Calculated properties

When O substituting for N in layered hexagonal AlN [P63/mmc] (1 in 24) is calculated with SevenNet-l3i5 (machine-learned potential), the substitution energy E$_{sub}$ is -1.1 eV.

When a neutral Si vacancy (V$_\text{Si}$) (site 1 of 2) in PtPdSi$_2$ [Pmn2$_1$, #31] (32-atom supercell, referenced to the pure elements) is calculated with PET-OMat-S (machine-learned potential), the energy of formation is 1.0 eV.

When LaCoSi (100) [P4/nmm, #129] (6.1 Å thick film) is calculated with SevenNet-0 (machine-learned potential), the surface energy per unit area is 1.0 J m-2.

We ran SevenNet-0 (machine-learned potential) on KMo$_3$Te$_3$ (0001) [P6$_3$/m, #176] (9.1 Å thick film) and found that its surface energy per unit area is 0.5 J m-2.

When a sheet of 6R-TaS2 [R3m] (2 layers) is calculated with PBE+D3(BJ), the DOS within ~0.2 eV of E$_F$ is 0.589 states/eV per atom.

When CdHgTe$_2$ [P$\bar{4}$m2, #115] is calculated with DFT (PBEsol), the E$_{mix}$ (ref. CdTe and HgTe, both F$\bar{4}$3m) is 4.620 meV atom⁻¹.

We ran DFT-LDA on ZrTiN$_2$ (11$\bar{2}$0) [R$\bar{3}$m, #166] (9.3 Å thick film) (remark: doubtful) and found that its DOS within ~0.2 eV of E$_F$ is 0.345 states/eV per atom.

When GaAlNP (11$\bar{2}$0) [R3m, #160] (5.1 Å thick film) is calculated with r2SCAN meta-GGA, the surface energy per unit area is 0.8 J m-2.